With r²SCAN ΔSCF on r²SCAN+rVV10 geometries, we obtain for a surface Zr atom (bonded to 6 O; 1.3 Å below the adsorbate-free surface's top heavy atom) beside the adsorbed product of the step OH* + aniline → NHPh* + H2O on hydroxylated m-ZrO₂(-111) at a bridging OH coverage of 4.5 nm⁻² (0.75 nm⁻² coverage) (remark: its lab check passed, but had no case like this; its calibration, in a metal, may not carry over; the product may have lower forms; less sure for a transition metal in a compound) a Zr 3d5/2 binding energy (referenced to the vacuum level of the adsorbate-free surface, calibrated to one measured line) of 186.48 eV.